First-principles data

Task: estimate the DFT (r2SCAN) result for Sr8Ga7 (P2_13, No. 198).
Answer: electron count per formula unit in the interstitial region 0.09

Q: What does r2SCAN+U give for NaCo3(HPO4)2(PO4) (C2/c)?
A: The mh at 15° to the (100) plane normal is 9.4 m0, the hole mass along the b-axis is 28 m0 and the hole effective mass at 15 degrees from the crystallographic c direction is 34 m0.